DFT results

Task: estimate the LAK on r2SCAN geometries result for a Ga atom (bonded to 4 O; 3.66 Å from the defect) at an O vacancy with two H 3.6 and 3.9 Å away (charge +2; as one H on metal and a hydroxyl; the missing O was bonded to 1 In and 3 Zn; the metals nearest to the vacant site are Zn at 1.7 Å, Zn at 2.2 Å, Zn at 2.2 Å, In at 2.5 Å and Zn at 3.0 Å) in amorphous In-Ga-Zn oxide (In:Ga:Zn = 2:1:3) (remark: such values missed their lab check; a learned potential made the glass; the sign means little, as η is near 1).
Answer: ⁷¹Ga quadrupolar coupling constant C_Q -7.9 MHz

Task: estimate the r2SCAN meta-GGA result for a Ga atom (bonded to 4 O; to 5 O without the defect; 3.10 Å from the defect) at interstitial H (charge -1; as a hydroxyl; nearest metals Ga at 2.3 Å, Ga at 2.6 Å, In at 2.7 Å, Ga at 2.8 Å and Ga at 3.1 Å) in amorphous indium gallium oxide with an atomic In:Ga ratio of 1:5 (remark: such values missed their lab check; a learned potential made the glass; metals trap two of the electrons, and in HSE06 such forms are almost never as stable as charge +1).
Answer: ⁷¹Ga quadrupolar coupling constant C_Q 18.1 MHz and quadrupolar asymmetry 0.53

Q: What does LAK on r2SCAN geometries give for a Ga atom (bonded to 4 O; 2.49 Å from the defect) at an O vacancy (charge +2; the missing O was bonded to 3 Ga; nearest metals Ga at 1.8 Å, Ga at 2.5 Å, Ga at 2.5 Å, Ga at 2.5 Å and Ga at 3.1 Å) in Ga₂O₃ (amorphous) (remark: such values missed their lab check; a learned potential made the glass; includes a lasting rearrangement of the glass)?
A: The ⁷¹Ga quadrupolar coupling constant C_Q is -13.7 MHz.

Q: What does HSE06 on r2SCAN geometries give for a Ga atom (bonded to 4 O at 1.81 to 1.88 Å) (the lower in coupling of 2 such) in amorphous gallium zinc oxide with an atomic Ga:Zn ratio of 1:1 (non-defective cell, melt-quench realization 7) (remark: such values missed their lab check; a learned potential made the glass; the sign means little, as η is near 1)?
A: The ⁷¹Ga quadrupolar coupling constant C_Q is -10.0 MHz.

Q: What does LAK on r2SCAN geometries give for a Ga atom (bonded to 5 O; 3.68 Å from the defect) at an O vacancy holding one H (charge +1; as H on metal; the missing O was bonded to 1 In and 2 Ga; nearest metals Ga at 1.9 Å, In at 2.3 Å, Ga at 2.5 Å, Ga at 2.8 Å and Ga at 3.5 Å) in amorphous indium gallium oxide with an atomic In:Ga ratio of 1:2 (remark: such values missed their lab check; a learned potential made the glass; the sign means little, as η is near 1)?
A: The ⁷¹Ga quadrupolar coupling constant C_Q is -22.9 MHz.

Q: What does r2SCAN meta-GGA give for a Ga atom (bonded to 5 O at 1.86 to 2.08 Å) (the higher in coupling of 2 such) in amorphous indium gallium oxide with an atomic In:Ga ratio of 2:1 (non-defective cell, melt-quench realization 4) (remark: such values missed their lab check; a learned potential made the glass)?
A: The ⁷¹Ga quadrupolar coupling constant C_Q is -23.9 MHz and the quadrupolar asymmetry is 0.52.

Task: estimate the LAK on r2SCAN geometries result for a Ga atom (bonded to 4 O; 2.43 Å from the defect) at an O vacancy (charge 0; the missing O was bonded to 3 Ga; nearest metals Ga at 1.4 Å, Ga at 1.7 Å, Ga at 2.4 Å, Ga at 3.5 Å and In at 3.6 Å) in amorphous multicomponent oxide with In, Ga and Zn cations in a mole ratio of 1:4:1 (remark: such values missed their lab check; a learned potential made the glass).
Answer: ⁷¹Ga quadrupolar coupling constant C_Q 26.5 MHz

Q: What does LAK on r2SCAN geometries give for a Ga atom (bonded to 4 O; 3.60 Å from the defect) at an O vacancy (charge 0; the missing O was bonded to 1 Ga and 3 Zn; nearest metals Zn at 1.7 Å, Zn at 1.7 Å, Zn at 1.9 Å, Ga at 2.1 Å and Ga at 3.3 Å) in amorphous multicomponent oxide with In, Ga and Zn cations in a mole ratio of 1:3:6 (remark: such values missed their lab check; a learned potential made the glass)?
A: The ⁷¹Ga quadrupolar coupling constant C_Q is 9.3 MHz.

Q: What does r2SCAN meta-GGA give for a Ga atom (bonded to 6 O; 3.69 Å from the defect) at interstitial H (charge -1; as a hydroxyl; nearest metals Ga at 2.4 Å, Ga at 2.5 Å, Ga at 2.6 Å, Ga at 3.1 Å and Ga at 3.2 Å) in amorphous gallium zinc oxide with an atomic Ga:Zn ratio of 5:1 (remark: such values missed their lab check; a learned potential made the glass; metals trap two of the electrons; includes a lasting rearrangement of the glass)?
A: The ⁷¹Ga quadrupolar coupling constant C_Q is 19.9 MHz and the quadrupolar asymmetry is 0.29.

Task: estimate the r2SCAN meta-GGA result for a Ga atom (neighbours O at 1.81, 1.85 and 1.93 Å; H at 1.66 Å; nearest metal In at 3.16 Å; 1.66 Å from the defect) at an O vacancy holding one H (charge +1; as H on metal; the missing O was bonded to 2 In, 1 Ga and 1 Zn; nearest metals Ga at 1.9 Å, Zn at 2.1 Å, In at 2.3 Å, In at 2.7 Å and In at 3.2 Å) in amorphous In-Ga-Zn oxide (In:Ga:Zn = 3:2:1) (remark: such values missed their lab check; a learned potential made the glass).
Answer: ⁷¹Ga quadrupolar coupling constant C_Q -17.5 MHz and quadrupolar asymmetry 0.73

Task: estimate the HSE06 on r2SCAN geometries result for a Ga atom (bonded to 4 O; 3.09 Å from the defect) at interstitial H (charge +1; as a hydroxyl; nearest metals Zn at 2.3 Å, Ga at 2.4 Å, Ga at 2.9 Å, Zn at 3.0 Å and Ga at 3.1 Å) in amorphous gallium zinc oxide with an atomic Ga:Zn ratio of 2:1 (remark: such values missed their lab check; a learned potential made the glass; includes a lasting rearrangement of the glass).
Answer: ⁷¹Ga quadrupolar coupling constant C_Q -13.1 MHz

Task: estimate the HSE06 on r2SCAN geometries result for a Ga atom (with a share of the trapped electrons; neighbours O at 1.86, 1.87 and 1.97 Å; nearest metal Ga at 2.39 Å; 2.34 Å from the defect) at interstitial H (charge -1; as a hydroxyl; nearest metals Ga at 2.3 Å, Zn at 2.5 Å, In at 2.6 Å, Ga at 3.1 Å and In at 3.1 Å) in amorphous multicomponent oxide with In, Ga and Zn cations in a mole ratio of 2:3:1 (remark: such values missed their lab check; a learned potential made the glass; metals trap two of the electrons, and in HSE06 such forms are almost never as stable as charge +1; includes a lasting rearrangement of the glass).
Answer: ⁷¹Ga quadrupolar coupling constant C_Q -27.5 MHz and quadrupolar asymmetry 0.83

Task: estimate the HSE06 on r2SCAN geometries result for a Ga atom (bonded to 4 O at 1.83 to 1.88 Å) in amorphous multicomponent oxide with In, Ga and Zn cations in a mole ratio of 4:1:1 (non-defective cell, melt-quench realization 7) (remark: such values missed their lab check; a learned potential made the glass).
Answer: ⁷¹Ga quadrupolar coupling constant C_Q 12.0 MHz